First-principles data

- a-In–Ga–Zn–O with cation ratio In:Ga:Zn = 3:1:1, O atom (bonded to 1 In, 1 Ga and 1 Zn; 2.53 Å from the defect) at an O vacancy (charge +2; the missing O was bonded to 2 In and 1 Ga; nearest metals Ga at 1.7 Å, In at 2.1 Å, In at 2.3 Å, In at 3.2 Å and Ga at 3.3 Å): HSE06 on r2SCAN geometries (remark: such values missed their lab check; a learned potential made the glass) C_Q (e²qQ/h) of ¹⁷O 5.23 MHz